amorphous oxide with a metal composition of In:Ga:Zn = 2:3:1, O atom (bonded to 2 In and 1 Ga; 3.43 Å from the defect) at interstitial H (charge -1; as a hydroxyl; nearest metals Zn at 2.5 Å, Ga at 2.6 Å, In at 2.8 Å, In at 2.9 Å and In at 3.0 Å) by HSE06 on r2SCAN geometries (remark: such values missed their lab check; a learned potential made the glass; metals trap two of the electrons, and in HSE06 such forms are almost never as stable as charge +1; includes a lasting rearrangement of the glass) → quadrupole coupling C_Q of ¹⁷O 5.18 MHz
amorphous oxide with a metal composition of In:Ga:Zn = 5:1:3, Ga atom (bonded to 4 O; 3.22 Å from the defect) at interstitial H (charge -1; as a hydroxyl; nearest metals Ga at 2.4 Å, Ga at 2.6 Å, Zn at 2.6 Å, In at 2.7 Å and In at 2.8 Å) by HSE06 on r2SCAN geometries (remark: such values missed their lab check; a learned potential made the glass; it may ionize in a larger cell; metals trap two of the electrons, and in HSE06 such forms are almost never as stable as charge +1; includes a lasting rearrangement of the glass; the sign means little, as η is near 1) → quadrupole coupling C_Q of ⁷¹Ga -14.4 MHz
amorphous SiO2 with 4.1 OH per nm², C atom (in CO2; bonded to 2 O, and to O of the surface) of reacted CO2 (inserted into a surface Si-O bond), coverage 0.69 per nm² by r2SCAN ΔSCF on r2SCAN+rVV10 geometries (remark: its lab check passed, but had no case like this; one small patch, and a learned potential made the glass; the surface is metastable, as it has a lower form; other products may be lower; less sure, as electrons probably drifted into a level that the hole pulls down) → core-level C 1s binding energy (from the vacuum level of the adsorbate-free surface, calibrated to one measured line) 296.73 eV
gas-phase reaction WOF4 → WOF3 + F by ωB97M-V//PBE0-D3(BJ) → bond dissociation enthalpy at 298 K 528.2 kJ/mol, Gibbs energy of reaction at 298 K and 1 bar 479 kJ/mol, Gibbs energy of reaction at 500 K and 1 bar 445 kJ/mol, Gibbs energy of reaction at 700 K and 1 bar 412 kJ/mol